DFT results

Ta2Co3Rh3 (Pmmm, #47) was studied in r2SCAN, where its bulk modulus B0 equals 236 GPa.

Within r2SCAN+rVV10, As2S3 (R-3m, #166) is found to have a bulk modulus B0 of 42 GPa. When As2S3 (amorphous) is measured, the bulk modulus is 13 GPa.